When Ta-O bond breaking by H2PO4⁻(aq) in Ta2O5 modeled as a TaO(OH)2-OTaO(OH)2 cluster (3 further explicit waters, etchant at 1 mol/L, a path on which the metal first binds the new group) is calculated with ωB97M-V/SMD//B3LYP-D4 (remark: this method missed its lab check; the metal has fewer neighbors than in many solids, so may react far more easily than its film; the metal may hold too few waters; ωB97M-V's barriers on metals are below measured ones; forms with a further bridge, which can be much lower, were left out), the maximum Gibbs energy rise from the reactants or any on- or off-path minimum to a later transition state at 25 °C is 60.1 kJ/mol and the log10 of the Eyring rate constant per bond (s⁻¹) at 25 °C and 1 M etchant is 2.3.

We ran LC-ωPBE-D3(BJ)/SMD//B3LYP-D4 on aqueous-phase Si-N cleavage by HF + HCl in Si(NHSiH3)2(NH2)-NHSiH3 (SiN cluster model) (3 further explicit waters, etchant at 1 mol/L, its parts already together, associative path) (remark: this method missed its lab check) and found that its reactant-complex free energy at 25 °C, referenced to the free reactants is -34.7 kJ/mol, its ΔG‡(TS1) vs. separated reactants (Si–F formation + H transfer, 25 °C) is -10.1 kJ/mol, its relative free energy ΔG of the adduct IM1 at 25 °C (separated reactants taken as zero) is -47.4 kJ/mol, its Gibbs energy ΔG of transition state 2 (transfer of hydrogen) relative to the infinitely separated reactants at 25 °C is -44.5 kJ/mol, its Gibbs free energy of the second intermediate (adduct) relative to the separated reactants at 25 °C is -79.5 kJ/mol and its Gibbs free energy of the third intermediate (adduct) relative to the separated reactants at 25 °C is -77.3 kJ/mol.

We ran PBEsol ΔSCF on r2SCAN+rVV10 geometries on a surface Ti atom (bonded to 5 N, and to O of the adsorbate; level with the adsorbate-free surface's top heavy atom) beside the adsorbed product of the step CoCp(CO)2 → Co(C5H5)(CO)* + CO* on bare TiN(100) (coverage 0.86 per nm²) (remark: its lab check passed, but had no case like this; the product may have lower forms) and found that its binding energy offset of the titanium 2p3/2 photoemission peak from the substrate's own peak is 0.26 eV.

When a surface Ti atom (bonded to 8 Si, and to F of the adsorbate; 0.2 Å above the adsorbate-free surface's top heavy atom) beside reacted CF (split into C (on Si and Ti) and F (on Ti)) on bare C54-TiSi2(001) (coverage 0.64 per nm²) is calculated with PBEsol ΔSCF on r2SCAN+rVV10 geometries (remark: its lab check passed, but had no case like this; the thin slab distorts; the surface is metastable, as it has a lower form; its calibration, in a metal, may not carry over; other products may be lower), the Ti 2p3/2 core-level binding energy relative to E_F (calibrated against one experimental peak) is 454.42 eV.

We ran r2SCAN+rVV10 with PBEsol's Born charges and ε∞ on a coherent, periodic (001) multilayer of perovskite-phase SrTiO3 and SrZrO3 (2 and 2 cation planes in turn, stress-free, space group Pmc21, pseudocubic axes a ≤ b, single domain at 0 K and fixed strain) (remark: this method missed its lab check; the cell is polar, so this may be a frozen ferroelectric's response; omits the quantum motion that keeps real SrTiO3 non-polar) and found that its k value normal to the layers between fields of ±1 MV/cm is 49.4, its induced polarization perpendicular to the layers at E = 1 MV/cm is 4.29 μC/cm2 and its energy storage density (ESD) for a cross-plane field of 1 MV/cm is 2.13 J/cm³.

When the Va_N–Hf_Al pair in wurtzite aluminum nitride (charge +1, spin 1/2, about Cs symmetry, nucleus: N with 4 Al at 1.86 to 1.91 Å, 4.23 Å from the atom with the most spin, mean of 2 alike) is calculated with HSE06, the ¹⁴N A-tensor eigenvalue of smallest magnitude is 1.65 MHz, the ¹⁴N A-tensor eigenvalue of intermediate magnitude is 1.73 MHz, the A(¹⁴N) principal value (largest in magnitude) is 3.07 MHz and the core polarisation term of the ¹⁴N isotropic HFCC is -0.30 MHz.

We ran r2SCAN on vacancy-mediated Fe diffusion in cubic platinum dialuminide (space group Fm-3m) (on Al's site, paired with a vacancy of Al) and found that its QTAIM (Bader) net atomic charge of Fe at the saddle point is 0.61 e, its Fe magnetic moment at the saddle point is 3.14 μB, its saddle-point relaxation volume is -4.9 Å³, its nearest iron-platinum distance at the transition state is 2.52 Å and its nearest iron-aluminum distance at the transition state is 2.83 Å.

When a Ga atom (bonded to 5 O; 2.67 Å from the defect) at interstitial H (charge -1; as a hydroxyl; nearest metals Ga at 2.4 Å, Ga at 2.6 Å, Ga at 2.6 Å, Ga at 2.7 Å and Ga at 2.8 Å) in amorphous Ga2O3 is calculated with r2SCAN (remark: not checked against measurements; a learned potential made the glass; metals trap two of the electrons; includes a lasting rearrangement of the glass; without the cell's charged background, about 0.2 eV higher per unit of positive charge; with the core hole its sign may differ), the initial-state Ga 1s binding energy relative to the average for gallium in the defect-free film is 0.01 eV and the initial-state gallium 1s core-electron binding energy minus that of the same atom without the defect is 0.14 eV.

When an O atom (bonded to 1 Ga and 3 Zn; 3.01 Å from the defect) at an O vacancy holding one H (charge +1; as H on metal; the missing O was bonded to 1 Ga and 3 Zn; nearest metals Ga at 1.8 Å, Zn at 2.0 Å, Zn at 2.5 Å, Zn at 2.7 Å and Ga at 3.2 Å) in amorphous Ga-Zn oxide (Ga:Zn = 1:5) is calculated with LAK on r2SCAN geometries (remark: such values missed their lab check; a learned potential made the glass), the ¹⁷O NMR quadrupolar coupling parameter C_Q is 3.66 MHz.

We ran r2SCAN on copper on the zinc sublattice at the Zn-core 30° Shockley partial dislocation in cubic zinc sulphide (space group F-43m) (Burgers vector 1/6⟨112⟩, line along ⟨110⟩, glide plane (111), core structure: glide set, unreconstructed, one defect per 15.2 Å of line) and found that its distance between copper and its closest atom in the bulk, charge -1 is 2.30 Å and its Lowdin charge of Cu, bulk defect in charge state -1 is 0.68 e.

We ran r2SCAN with a full core hole on an O atom (neighbours Ga at 1.82 Å (which has 4 O), Ga at 1.89 Å (5 O), Ga at 1.97 Å (6 O)) in a-InGaO (In:Ga = 1:5) (defect-free, quenched sample 7, 1 eV broadening, energy scale calibrated to ZnO's measured peak) (remark: such values missed their lab check; a learned potential made the glass) and found that its X-ray absorption onset E_onset at the O K edge (0.25 Mb criterion) is 532.45 eV, its center of mass of the O K-edge XAS spectrum between 528 and 548 eV is 539.10 eV, its photon energy of the 1st of 4 absorption maxima at the oxygen K edge is 534.6 eV, its O K-edge XAS peak position (peak 2 of 4) is 536.2 eV, its E_peak (O K-edge absorption, peak 3 of 4) is 540.7 eV and its position of the 4th of 4 absorption peaks at the O K edge is 544.5 eV.

When an O atom (of a hydroxyl; neighbours Zn at 2.07 Å (which has 4 O), Zn at 2.07 Å (4 O), Zn at 2.07 Å (4 O); H at 0.987 Å; 0.99 Å from the defect) at interstitial H (charge +1; as a hydroxyl; nearest metals Zn at 2.3 Å, Zn at 2.3 Å, Zn at 2.6 Å, Zn at 2.9 Å and In at 3.0 Å) in amorphous In-Zn oxide (In:Zn = 1:1) is calculated with LAK ΔSCF on r2SCAN geometries (remark: a learned potential made the glass; without the cell's charged background, about 0.2 eV higher per unit of positive charge), the O 1s core-level shift (CLS) from the mean O binding energy in the pristine film is 1.66 eV.

We ran RPBE at r2SCAN's lattice on the Va_Ga–B_Ga pair in alpha-gallium nitride (charge -1, C1 symmetry, local vibrational mode: the highest of 6 found about its light atoms) and found that its ω_harm is 820 1/cm.

We ran HSE06 ΔSCF on r2SCAN+rVV10 geometries on a Cl atom (bonded to Sn; Cl-Sn 2.33 Å; one of 3 alike) of intact adsorbed SnCl4 on (101) face of alpha-cristobalite SiO2 with 2.4 O-bound trimethylsilyl groups and 2.4 OH groups per square nanometre (coverage 0.61 per nm²) (remark: its lab check passed, but had no case like this; one of several forms of this termination) and found that its Cl 2p3/2 BE (vs. E_vac of the adsorbate-free surface, one-point calibration to experiment) is 204.45 eV.

We ran PBEsol on the band of the Si-H stretch of SiH bonded to two Ge and Si (one mode per cell) at the reacting site after the step SiH2* → SiH* + H* (bridging neighbouring atoms of two dimers in one row (Ge and Ge)) on otherwise bare Si(001)-2×1 (2.4 nm² cell) (remark: the product may have lower forms) and found that its harmonic vibrational wavenumber ν̃ is 1973 1/cm.

When SiHCl3 adsorbed on the Co/Si-terminated (100) surface of CoSi precovered with 3.2 Me-amd per nm² (1.56 nm² cell, Me-amd: N,N'-dimethylacetamidinate) is calculated with optB88-vdW//rev-vdW-DF2 (remark: the same calculation in rev-vdW-DF2 missed its lab check on clean surfaces; the layer has a lower arrangement that the search missed), the adsorption energy ΔE_ads (exothermic negative) is -0.73 eV.

When the ligand transfer F* + SiH2Cl2 → Cl* + SiH2FCl, which hands Cl to a top Al atom (originally bonded to 3 O and 3 F) on fluorinated α-Al2O3(0001), θ(F) = 15.3 nm⁻² (1.37 nm² cell) is calculated with HSE06-D3(BJ)//r2SCAN+rVV10 (remark: not checked against measurements; a surface atom is also pulled from its site; the product has a lower form), the E_rxn, isolated reactants to isolated products is 2.34 eV and the reaction energy of the product desorption step is 0.59 eV.

We ran r2SCAN+rVV10 on a shorted capacitor of polar (Pca21) Hf0.5Zr0.5O2 (001) on Ti-ended TiN(111) and under Ta(110) (8 cation planes thick, ordered alloy, rock-salt TiN and bcc Ta strained to fit the film, abrupt single-domain model, polarization counted from cubic fluorite, polarized away from the top interface, at the interface that the polarization points toward) (remark: not checked against measurements; the film became distorted at an interface; the film reconstructed here) and found that its areal density of contacts between oxygen in the film and titanium in the electrode is 22.7 per nm², its smallest interatomic separation between film-side O and electrode-side Ti is 2.09 Å, its mean interfacial bond length between film O and electrode Ti is 2.18 Å, its areal density of contacts between hafnium in the film and titanium in the electrode is 12.6 per nm², its smallest interatomic separation between film-side Hf and electrode-side Ti is 2.87 Å and its mean interfacial bond length between film Hf and electrode Ti is 3.27 Å.

We ran r2SCAN on an O vacancy with one H 2.7 Å away (charge 0; as H on metal; the missing O was bonded to 2 In and 2 Zn; the metals nearest to the vacant site are In at 2.0 Å, Zn at 2.0 Å, In at 2.2 Å, Zn at 2.7 Å and Ga at 3.6 Å) in amorphous phase of In-Ga-Zn-O with 5:1:6 cation stoichiometry (remark: not checked against measurements; a learned potential made the glass; this form is never the stable one in HSE06) and found that its second-moment width √M_2 of the full In, Ga and H ESR hyperfine envelope is 478.1 mT, its standard deviation of the full EPR spectrum due to In, Ga and H hyperfine splittings excluding the largest-contributing nucleus is 14.3 mT and its unpaired-spin participation ratio relative to the cell size (about 160 atoms) is 0.031.

We ran optB86b-vdW on r2SCAN geometries on vacancy-mediated Re diffusion in orthorhombic molybdenum mononitride (space group Pnma) (on Mo's site, paired with a vacancy of Mo, axes b < c < a) (remark: the same calculation in r2SCAN missed its lab check; the perfect host can distort, which makes this less sure) and found that its E_a for diffusion at constant c_v is 2.75 eV.

We ran PBE0-D3(BJ) on r2SCAN+rVV10 geometries on the reaction Si-N + HCl → Si-Cl + H-N of one molecule with one Si-N bond in amorphous Hf2Si2O5N2 (at one 1.7 Å bond picked as typical, with the attacked Si bonded to 2 O and 2 N, and the leaving N to 3 Si at angles of 122° and 123° to the bond) (remark: a learned potential made the glass) and found that its computed Γ-point band gap of the cell before the molecule is introduced is 4.85 eV.

When a Pt_C center in diamond (carbon) (charge +1, spin 1/2, about C3v symmetry, nucleus: C with 4 C at 1.52 to 1.54 Å, 3.65 Å from the atom with the most spin, mean of 3 alike) is calculated with HSE06, the carbon-13 contact hyperfine coupling is 7.10 MHz, the axial component b of the carbon-13 hyperfine tensor (A∥ = a + 2b) is 1.20 MHz, the net spin within the atom's Voronoi cell is 0.008 electrons, the s contribution to the site's PAW-sphere spin magnetisation is 0.001 electrons and the integrated p spin density inside the atomic PAW sphere is 0.005 electrons.

We ran r2SCAN on AuAl2 (space group Fm-3m) (fluorite-type structure, in shear on (111) along [11-2], other stresses relaxed) (remark: past the first instability in r2SCAN) and found that its elastic strain energy per atom at a shear strain of 21% is 111.1 meV/atom, its elastic strain energy per atom at a shear strain of 24.5% is 149.0 meV/atom, its elastic strain energy per atom at a shear strain of 28% is 187.8 meV/atom and its elastic strain energy per atom at a shear strain of 31.5% is 223.9 meV/atom.

When a freestanding (010)-oriented monoclinic ZrO2 (P21/c) thin film with a thickness of 5 cation layers (bare) is calculated with one-shot HSE06 on r2SCAN+rVV10 orbitals and geometries (remark: not checked against measurements), the E_surf (mean of both faces) is 1.31 J m⁻² and the E − E(bulk monoclinic P21/c) is 438.9 meV per cation.